Crystal  Space group  Case  observed  Method  Result
tetragonal Pd5Ag2Bi  I4/mmm  (1 1 2) slab  -  r²SCAN  E_surf 1.2 J m-2
chalcopyrite cadmium silicon diarsenide  -  -  band gap = 1.55 eV (chalcopyrite)  evGW0 from r²SCAN  minimum direct band gap (evGW0) 1.55 eV